Computed values

* wurtzite GaN, As_{N}–Fe_{Ga}, charge -1, spin 2, about C1 symmetry, nucleus: Ga with 4 N at 1.90 to 1.96 Å, 3.26 Å from the atom with the most spin: PBEsol on HSE06 geometries (remark: the isotropic part lacks core polarization) ⁶⁹Ga isotropic hyperfine coupling 13.6 MHz, axial hyperfine coupling constant b of ⁶⁹Ga (with A∥ = a + 2b) 0.85 MHz
* monoclinic Ga2O3, Be_{Ga}–Si_{Ga}, charge +1, spin 1/2, on the Ga site with 4 O at a mean 1.84 Å and the Ga site with 4 O at a mean 1.84 Å, about Cs symmetry, nucleus: Ga with 4 O at 1.83 to 1.89 Å, 4.37 Å from the atom with the most spin: DD-PBE0 on HSE06 geometries (remark: the isotropic part lacks core polarization) ⁶⁹Ga isotropic hyperfine coupling -2.75 MHz, axial hyperfine coupling constant b of ⁶⁹Ga (with A∥ = a + 2b) 0.20 MHz